{"formula": "AlVC2", "sg": "R3m", "case": "neutral vanadium vacancy (Vac_V), 28-atom cell, from the pure elements", "xc": "MACE-MPA-0 (machine-learned potential)", "formation energy [eV]": 5.15}
{"formula": "ordered Sn0.0625Ge0.0625Si0.875", "sg": "P-42m", "case": "neutral copper interstitial defect (Cu_i), 32-atom cell", "xc": "mBJ", "calculated largest spacing between adjacent energy levels near the Fermi level [eV]": 0.679, "calculated HOMO-LUMO gap [eV]": 0.000}
{"formula": "tetragonal zircon BiVO4", "sg": "I41/amd", "xc": "WC", "calculated electronic band gap [eV]": 2.43}
{"formula": "FeNiB2(010) surface", "sg": "Amm2", "case": "4.3 Å film", "xc": "DFT-PBEsol", "E_vac − EF [eV]": 4.83}
{"formula": "ordered W0.5Mo0.5Se2", "sg": "C2/m", "case": "sheet, 1 layer", "xc": "DFT-PBEsol", "ionisation energy [eV]": 5.26}
{"formula": "ordered InSe0.75S0.25", "case": "indium-site cadmium (Cd_In) (site 4 of 4) in a sheet, 6.25% Cd", "xc": "DFT-PBEsol", "total spin moment ms of the cell [μ_B]": 1, "maximum spin magnetic moment on a single atom [μ_B]": 0.078}
{"formula": "ordered NiGe0.5Si0.5(001) surface", "sg": "P21", "case": "13.8 Å film", "xc": "r2SCAN+rVV10", "density of states within about 0.2 eV of the Fermi energy [states/eV per atom]": 0.405}
{"formula": "NaLaTe2", "sg": "R-3m", "case": "(10-10) surface, 7.9 Å film", "xc": "DFT-PBEsol", "ionisation energy [eV]": 5.26}
{"formula": "HfSiSe", "sg": "P4/nmm", "case": "(100) surface, 7.1 Å film", "xc": "revPBE", "conduction band minimum below the vacuum level [eV]": 4.77}
{"formula": "AlWMo", "sg": "I4mm", "xc": "PET-OMat-S (machine-learned potential)", "cell volume per atom [Å^3/atom]": 15.7}
{"formula": "ZrTiGe2Si2", "sg": "F222", "case": "neutral Zr-on-Ge antisite, 36-atom cell", "xc": "DFT-PBE", "avg. 1NN radial relaxation around the defect (+ outward, − inward) [Å]": 0.051, "largest host-atom relaxation distance [Å]": 0.233}
{"formula": "TiVSi4(010) surface", "sg": "Amm2", "case": "5.1 Å film", "xc": "DFT (LDA)", "average distance from each atom to its closest neighbor [Å]": 2.443, "distance between the top and bottom atomic planes of the slab [Å]": 3.761, "shortest interatomic distance [Å]": 2.368}
{"formula": "TiNbRu4Al2", "sg": "R-3m", "case": "neutral titanium vacancy (V_Ti), 32-atom cell", "xc": "DFT-PBEsol", "remark": "doubtful", "density of states within about 0.4 eV of the Fermi energy [states/eV per atom]": 0.596}
{"formula": "Li3NbS4", "sg": "P-43m", "case": "sulfur-site arsenic (As_S), 12.5% As", "xc": "rSCAN", "total spin moment ms of the cell [μ_B]": 1, "maximum spin magnetic moment on a single atom [μ_B]": 0.264}
{"formula": "NbMoN2", "sg": "P3m1", "case": "niobium-site zirconium (Zr_Nb) (site 2 of 2), 1 in 8", "xc": "DFT-PBE", "density of states within about 0.4 eV of the Fermi energy [states/eV per atom]": 0.322}
{"formula": "ordered Ta0.5Nb0.5C", "sg": "R-3m", "case": "carbon-site phosphorus (P_C), 1 in 14", "xc": "SCAN", "density of states within about 0.4 eV of the Fermi energy [states/eV per atom]": 0.331}
{"formula": "ordered ZnSe0.5Te0.5", "sg": "P3m1", "xc": "DFT-PBE", "electron effective mass [m_0]": 0.08}
{"formula": "LiAlSi", "sg": "P4/nmm", "case": "(001) surface, 13.2 Å film", "xc": "DFT-PBEsol", "density of states within about 0.2 eV of the Fermi energy [states/eV per atom]": 0.167}
{"formula": "In2GaAl2P5", "sg": "Cm", "xc": "HSE06@PBE", "calculated largest spacing between adjacent energy levels near the Fermi level [eV]": 2.204, "calculated HOMO-LUMO gap [eV]": 2.204}
{"formula": "BaSrTiO4", "sg": "I4mm", "case": "neutral barium vacancy (V_Ba), 35-atom cell", "xc": "LDA+U", "total spin moment ms of the cell [μ_B]": 1.998, "maximum spin magnetic moment on a single atom [μ_B]": 0.176}
{"formula": "Na3Sn", "sg": "I4/mmm", "case": "tin-site lead (Pb_Sn), 1 in 8", "xc": "DFT-PBEsol", "density of states within about 0.4 eV of the Fermi energy [states/eV per atom]": 0.375}
{"formula": "In3Ga2AlP6(100) surface", "sg": "C2", "case": "12.0 Å film", "xc": "DFT-PBE", "remark": "doubtful: it includes the strain energy of another functional's geometry", "surface energy γ [J/m^2]": 0.66}
{"formula": "Cd2AsI", "sg": "R3m", "case": "neutral Cd vacancy (4-fold site), 28-atom cell, from the pure elements", "xc": "DFT-PBEsol", "formation energy [eV]": 0.82}
{"formula": "Mg3SbAsP4", "sg": "P-43m", "xc": "DFT-PBE", "density of states within about 0.4 eV of the Fermi energy [states/eV per atom]": 0.233}